Calculated properties

Within M06-HF, Li2YInSeS3 (space group Pm, monoclinic) is found to have a calculated bandgap of 6.8 eV.

Within PBEsol, Cd5S4Te (space group I-4, tetragonal) is found to have a cell volume per atom of 26 A^3/atom.

Within PBE0, AlIn3P3Sb (space group Pm, monoclinic) (-2.4% axial strain in the [100] direction) is found to have a calculated minimum direct energy gap of 1.652 eV.

Within MACE-MPA-0+D3(BJ) (machine-learned potential), LuZn2SbSO5 (space group P1) is found to have a lowest zone-center optical phonon frequency (negative if imaginary) of 83.06 cm⁻¹.

Within PBEsol, Ga3Al3N5As (space group P3m1, trigonal) is found to have a density of states N(E) averaged over approximately EF ± 0.4 eV of 0.187 states/eV per atom.

MgBe2S3 (space group Cc, monoclinic) was studied in PET-OMAD-S (machine-learned potential), where its bulk modulus equals 78 GPa.

B3 BeSe was studied in SevenNet-l3i5 (machine-learned potential), where its cell volume per atom equals 17 A^3/atom.

quartz-type GeO2 ((0001) in-plane biaxial strain of +3%) was studied in r²SCAN+D3(BJ), where its E_strained − E_unstrained equals 5.442 meV/atom and its average in-plane stress (σxx + σyy)/2 (tensile > 0) equals 2.090 GPa.

Within r²SCAN+rVV10, K2NaInI4 (space group P2/m, monoclinic) (-0.75% axial strain in the [010] direction) is found to have an E_strained − E_unstrained of 0.087 meV/atom and a uniaxial stress (tension positive) of -0.092 GPa.

Within SevenNet-0+D3(BJ) (machine-learned potential), LuSc3S4F4 (space group I4mm, tetragonal) is found to have a polycrystalline shear modulus in the Voigt-Reuss-Hill approximation of 44.73 GPa, an isotropic Young's modulus in the Voigt–Reuss–Hill (VRH) scheme of 120.0 GPa, a maximum zone-centre vibrational frequency of the computational cell of 419.4 cm⁻¹, an alloy formation enthalpy from the P4/nmm parent compounds ScSF and LuSF of -1.953 meV/atom, a VRH Poisson's ratio of 0.341 and a longitudinal wave speed cL in a polycrystal of 6.050 km s⁻¹.

Within r2SCAN, ScRhGa (space group P-6m2, hexagonal) is found to have a ρ of 7.218 g/cm^3, an average distance from each atom to its closest neighbor of 2.646 Å, a lattice parameter a of 4.331 Å, a unit-cell edge length c of 3.081 Å and an average nearest-neighbor distance at the 3-coordinate Rh site of 2.501 Å.

Ta5V (space group P4/mmm, tetragonal) (+1.5% axial strain in the [110] direction) was studied in PBEsol, where its lowest zone-center optical phonon frequency (negative if imaginary) equals 54.92 cm⁻¹.

Within HSE06, Y2Au2Zn (space group Cmmm) is found to have a calculated bandgap of 0.0 eV.

Within vdW-DF-cx, Mg3IrAu2 (space group P4/mmm, tetragonal) is found to have a cell volume per atom of 16 A^3/atom.

Within PBEsol, BaNiPF (space group P4/nmm) is found to have a cell volume per atom of 18 A^3/atom.

Within r²SCAN+rVV10, Mo2O2I7Br (space group P1, triclinic) is found to have a VRH Poisson's ratio of 0.325.

Zr2Al (space group I4/mcm, tetragonal) was studied in HSE06, where its density of states N(E) averaged over approximately EF ± 0.2 eV equals 0.822 states/eV per atom.

HfSnTe4 (space group P3m1, trigonal) was studied in rVV10, where its density of states N(E) averaged over approximately EF ± 0.2 eV equals 0.397 states/eV per atom, its polycrystalline shear modulus in the Voigt-Reuss-Hill approximation equals 9.34 GPa, its isotropic Young's modulus in the Voigt–Reuss–Hill (VRH) scheme equals 25.18 GPa, its elastic stiffness c11 equals 59.41 GPa, its elastic stiffness c12 equals 28.17 GPa and its elastic stiffness c13 equals 15.71 GPa.

Within PET-MAD-S 1.6+D3(BJ) (machine-learned potential), AsPTe3 (space group P2/m) is found to have a polycrystalline shear modulus in the Voigt-Reuss-Hill approximation of 19.58 GPa, an isotropic Young's modulus in the Voigt–Reuss–Hill (VRH) scheme of 49.74 GPa, a maximum zone-centre vibrational frequency of the computational cell of 260.6 cm⁻¹ and a VRH Poisson's ratio of 0.270.

Hf2TiSiC4 (space group P3m1) (at 2 GPa) was studied in LDA, where its cell volume per atom equals 13 A^3/atom.

Within PET-OMat-S (machine-learned potential), ε-Ti2N (space group P42/mnm) (+1.5% uniaxial strain along [110], other dimensions held) is found to have a lowest zone-center optical phonon frequency (negative if imaginary) of -167.6 cm⁻¹.

Within PET-OMat-S (machine-learned potential), In6Bi3Pt (space group Cm, monoclinic) (remark: doubtful: it relaxed to a cell whose proportions differ from the given one's by over 8%) is found to have an E_form of -0.1 eV/atom.

GaBrI2 (space group C2/m, monoclinic) was studied in HSE06+D3, where its calculated bandgap equals 3.7 eV.

Within PBEsol, Mo2CoB2 (space group Immm, orthorhombic) ((001) in-plane biaxial strain of -0.5%) (remark: without LO-TO splitting) is found to have a highest Γ-point phonon frequency of 652 cm⁻¹.